Simulation summary

DFT-LDA predicts that orthorhombic GaKS3 in Cmc21 has a cell volume per atom of 22.6 Å^3/atom.